First-principles data

r2SCAN meta-GGA gives a neutral Cl vacancy (site 1 of 2) in Cs2NiCl5 (space group I4mm) (32-atom cell) a largest single-site spin moment (m_max) of 0.954 μB.
r2SCAN+D3(BJ) predicts that the point defect Al(Mg) (q = 0) in CaMgAl4 (space group F-43m, #216) (relative to the pure elements, supercell of 48 atoms) (remark: doubtful: it includes the strain energy of another functional's geometry) has an E_f of 0.85 eV.
DFT (PBEsol) gives the point defect Si(i) (q = 0) in V2SiN2S2 (space group P-6m2, #187) (relative to the pure elements, supercell of 28 atoms) an E_f of 7.20 eV.
HSE06 hybrid DFT gives a VPd(110) slab (space group Pnma, #62) (film thickness 7.9 Å) a density of states within about 0.2 eV of the Fermi energy of 0.589 states/eV per atom.
DFT (PBEsol) gives the point defect Pb(Ga) (site 2 of 2) in Ga4Al3P7 (space group Imm2, #44) (1-in-8 replacement) a ΔE_sub of 2.17 eV.
PET-OMat-S (machine-learned potential) gives Zr6AlCrO2 (space group Amm2, #38) a shear sound speed (polycrystalline) of 3.213 km s⁻¹ and a Debye temperature from elastic wave velocities of 408.9 K.
r2SCAN meta-GGA predicts that a Zr2Ag4Zn3(001) slab (space group Fmmm, #69) (film thickness 13.4 Å) has a density of states within about 0.2 eV of the Fermi energy of 0.581 states/eV per atom.
M06-HF predicts that Y2CdMgAs2O2 (space group P-4m2, #115) has a calculated band-gap energy of 5.74 eV.
mBEEF gives a (100) film of MgNi2Si2 (about 11 Å thick (on the ordered crystal's own axes), with In for the outermost Mg) a work function φ of 4.90 eV.
DFT (PBEsol) predicts that Si substituting for Sn (site 3 of 3) in Sn3Ge4 (space group P-1) (1 in 12) has a density of states within about 0.4 eV of the Fermi energy of 0.085 states/eV per atom.
HSEsol gives a neutral O interstitial in CrNiGe (space group Cmcm) (24-atom cell) a density of states within about 0.4 eV of the Fermi energy of 0.269 states/eV per atom, a net spin magnetisation per cell of 0.057 μB and a largest single-site spin moment (m_max) of 3.303 μB.
HSE06 hybrid DFT gives a neutral Mo vacancy in Mo3S3I (space group R-3) (28-atom cell, from the pure elements) (remark: doubtful: it includes the strain energy of another functional's geometry) an E_f of 2.28 eV.
r2SCAN meta-GGA predicts that a FeSbSe(010) slab (space group P21/c, #14) (film thickness 12.1 Å) has a ⟨dNN⟩ of 2.369 Å, a slab thickness d between the centres of the outermost atoms of 10.97 Å and a minimum nearest-neighbour distance of 2.257 Å.
r2SCAN meta-GGA predicts that Ba3Be3AsP2H3 (space group R3, #146) has a Hill shear modulus of 44.70 GPa, an isotropic Young's modulus in the Voigt–Reuss–Hill (VRH) scheme of 107.3 GPa, a mixing enthalpy with respect to P3m1 BaBePH and P3m1 BaBeAsH of -0.029 meV per atom, a Hill-averaged Poisson ratio of 0.201, a vL (polycrystal) of 5.147 km s⁻¹ and a shear sound speed (polycrystalline) of 3.149 km s⁻¹.
r2SCAN meta-GGA gives a sheet of V2Sn3S10 (space group C2/m) (2 layers) a largest single-site spin moment (m_max) of 1.107 μB.
HSE06+D3(BJ) gives SiSSe (space group Cmmm, #65) a calculated widest DOS gap near the Fermi level EF of 3.054 eV and a calculated HOMO-LUMO gap of 3.054 eV.